First-principles data

Q: What does r2SCAN+rVV10 give for TaCl2F2 in Immm?
A: The binding energy per atom relative to free atoms (SOC included) is 4.95 eV atom⁻¹.

Task: estimate the r2SCAN result for AuPtHf6 in Pm-3, #200.
Answer: Hf–Hf nearest-neighbor distance 2.68 Å, shortest Hf–Pt distance 3.02 Å and shortest Hf–Au distance 3.03 Å

Task: estimate the r2SCAN result for Ti3Pd2Zn2 in R-3m.
Answer: N(EF) 0.58 per eV per atom

Q: What does r2SCAN give for Mg2Be3(PO4)3(OH)·6H2O in P6_3, #173?
A: The effective mass of holes in the a–b plane is 25 mₑ and the effective hole mass along the crystallographic c axis is 30 mₑ.

Task: estimate the r2SCAN result for AgIn6Ga2 in C2/m.
Answer: mean Bader charge on silver atoms -0.40 e, mean Bader charge on indium atoms 0.13 e and mean Bader charge on gallium atoms -0.18 e

Task: estimate the r2SCAN result for FeLa2N3 in Immm, #71.
Answer: average volume of lanthanum atoms by Bader partitioning 18.7 Å^3, average volume of iron atoms by Bader partitioning 11.6 Å^3 and average volume of nitrogen atoms by Bader partitioning 13.6 Å^3

Q: What does r2SCAN+rVV10 give for PtC8H12S4 in P-1?
A: The B0 is 12 GPa.

Task: estimate the r2SCAN result for Pt3InSb2 in Cmcm.
Answer: resistivity–mean free path product along the worst axis 17.3 ×10⁻¹⁶ Ω m²

Task: estimate the r2SCAN result for Ir5Ga in Cmmm.
Answer: resistivity–mean free path product along the worst axis 17.6 ×10⁻¹⁶ Ω m²

Task: estimate the r2SCAN result for magnesium metaphosphate (MgP2O6) in C2/c, #15.
Answer: 46 component of the elastic stiffness tensor in Voigt notation -5.0 GPa

Task: estimate the r2SCAN result for YLa14Sr in P4/mmm, #123.
Answer: N(EF) 1.16 per eV per atom

Task: estimate the r2SCAN+U shifted to the HSE06 gap result for Ta2FeCa2O8 in C2/c, #15.
Answer: refractive index n at 17° from [100] (λ = 589 nm) 2.05, refractive index along the b axis at 589 nm 2.09 and principal refractive index at 589 nm (axis inclined 19° to c) 2.11